We ran RPBE on a (1 1 $\bar{1}$)-oriented surface of NiZn$_2$ in C2/m, No. 12 (remark: on (11−1), nearest to Ni and Zn) and found that its activation barrier E$_a$ for dissociating gaseous CO$_2$ on the surface, calculated with the RPBE functional is 1.06 eV, its RPBE energy of the CO$_2$ dissociation transition state relative to the gas-phase molecule and clean surface is 1.06 eV and its dissociative chemisorption energy of CO$_2$ with fragments on neighbouring sites at the RPBE level is 0.25 eV.